Calculated properties

Q: What does a relaxation time of 10 fs in r2SCAN give for Hg5O2 (P-1) (temperature: 600, doping: 20)?
A: The maximum p-type power factor at 600 K (τ = 10 fs) is 57.9 μW/(cm K²).